Simulation summary

1. Al2SbAs [P-4m2], F(i) center, an ordered alloy: r²SCAN+rVV10 Bader charge on F for defect charge state q = +1 -0.91 e, Bader charge on F for defect charge state q = 0 -1.01 e, Bader charge on F for defect charge state q = -1 -0.99 e
2. the reaction Ir(MeCp)(chd)(g) + 27/2 O2(g) → Ir(s) + 12 CO2(g) + 9/2 H2(g) + 3 H2O(g), chd: 1,3-cyclohexadiene: optB88-vdW//rev-vdW-DF2 (remark: this method missed its lab check, putting depositions too far uphill) ΔE_elec of reaction -55.52 eV, Gibbs free energy of reaction at 200 °C and 1 bar partial pressure of each gas -58.71 eV, Gibbs free energy of reaction at 300 °C and 1 bar partial pressure of each gas -59.28 eV, Gibbs free energy of reaction at 400 °C and 1 bar partial pressure of each gas -59.88 eV
3. iron substituting for indium together with added hydrogen near the amorphous HfO2/amorphous In2O3 interface, 3.0 Å into the amorphous In2O3 from interface 1: HSE06 hybrid DFT (remark: one site in one model; includes a wider rearrangement of the stack; not checked against measurements) passivation energy with respect to molecular H2 for E_F at midgap of amorphous In2O3 (exothermic < 0) -2.40 eV
4. pristine molybdenum (110) substrate, O atom (bonded to N, and to Mo of the surface) of intact adsorbed Co(CO)3(NO), coverage 0.89 per nm²: PBEsol ΔSCF on r²SCAN+rVV10 geometries (remark: its lab check passed, but had no case like this) O 1s core-level binding energy relative to E_F (calibrated against one experimental peak) 530.76 eV
5. H interstitial near the interfaces of a ZrO2/SiO2/Si(001) gate stack, 0.4 Å into the amorphous ZrO2 from interface 2, the first interface of SiO2 with ZrO2, bonded to 1 O at charge +1, bonded to 2 Zr at charge -1, Fermi level at the VBM of Si, against H2 molecules: r2SCAN meta-GGA (remark: one site in one model; the H stays a proton, with its electrons on the stack's own atoms; not checked against measurements) E^f (q = 0) 1.22 eV
6. hydroxylated monoclinic ZrO2(-111), with 4.5 bridging OH per nm², surface O atom (bonded to Zr, and to Zr of the adsorbate; accepting an H bond from O; 0.3 Å above the adsorbate-free surface's top heavy atom) beside the adsorbed product of the step O-Zr(C5H5)(NMe2)2* → O-Zr(C5H5)(NMeCH2)* + HNMe2 (earlier: ZrCp(NMe2)3 binds at O-H and loses NMe2 as HNMe2), coverage 0.75 per nm²: HSE06 ΔSCF on r²SCAN+rVV10 geometries (remark: its lab check passed, but had no case like this; the product may have lower forms) E_B(O 1s) (adsorbate-free surface E_vac = 0, calibrated to one experimental line) 533.90 eV, O 1s BE shift from the substrate signal -0.73 eV
7. N_O near the a-SiO2/a-InGaZnO4 interface, 6.5 Å into the amorphous InGaZnO4 from interface 1, at a site bonded to 1 Ga + 1 In + 1 Zn: r2SCAN meta-GGA (remark: one site in one model; a metastable level in HSE06; the glass itself may hold the carrier; includes a wider rearrangement of the stack; its depth differs with its charge; the same calculation in HSE06 missed its lab check) thermodynamic transition level ε(+2/+1) relative to the valence band maximum of amorphous InGaZnO4 1.47 eV, thermodynamic transition level ε(+1/0) relative to the valence band maximum of amorphous InGaZnO4 1.03 eV
8. SiH3N(CH3)2* → N(CH3)2* + SiH3* on Nb-precovered, Si-terminated NbSi2(10-12) (16.9 Nb/nm²), 1.53 nm² cell: optB88-vdW//rev-vdW-DF2 (remark: the same calculation in rev-vdW-DF2 missed its lab check on clean surfaces' barriers; the surface itself rearranges; counts from the reactant's rearranged layer; the layer is metastable; only an estimate, as no saddle converged) E_TS relative to the gas-phase reactant -2.93 eV
9. Ti(NH2)3-NHTi(NH2)3, a cluster model of N-rich titanium nitride, undergoing aqueous Ti-N bond cleavage by HCl, 3 further explicit waters, etchant at 1 mol/L, its parts already together, direct path with no adduct: LC-ωPBE-D3(BJ)/SMD//B3LYP-D4 (remark: this method missed its lab check; the metal has fewer neighbors than in many solids, so may react far more easily than its film; the metal may hold too few waters; ωB97M-V's barriers on metals are below measured ones; forms with a further bridge, which can be much lower, were left out) maximum Gibbs energy rise from the reactants or any minimum to a later transition state at 25 °C 74.0 kJ mol⁻¹, per-bond log10 TST rate (rate in s⁻¹) for 1 M preassociated etchant at T = 25 °C -0.2
10. an O vacancy near the interface of monoclinic HfO2(001) on amorphous SiO2, 0.6 Å into the amorphous SiO2 from interface 1: TASK (remark: one site in one model; a metastable level in HSE06; the same calculation in HSE06 missed its lab check) ε(+2/+1) − E_VBM (monoclinic HfO2) 4.56 eV, ε(+1/0) − E_VBM (monoclinic HfO2) 2.92 eV
11. alpha-aluminum(III) oxide [R-3c], Cl(O)-La(Al) complex, charge 0, spin 1/2, about C1 symmetry, nucleus: Cl with 3 Al at 2.13 to 2.25 Å and 1 La at 2.61 Å, part of the defect, 2.61 Å from the atom with the most spin: PBEsol on HSE06 geometries (remark: this charge is never the stable one; the isotropic part lacks core polarization; in a test radical the isotropic part was over 25% off the all-electron value) ³⁵Cl isotropic hyperfine coupling constant 11.2 MHz, A_aniso(³⁵Cl) (A∥ = A_iso + 2A_aniso) -0.40 MHz
12. layered hexagonal (held flat) GaN with Li on 16.7% of the cation sites and Ta on 16.7% of the cation sites, stress-free, one quasi-random Ga32Li8Ta8N48 cell: r²SCAN+rVV10 (remark: not checked against measurements) ΔE relative to wurtzite 164.3 meV per formula unit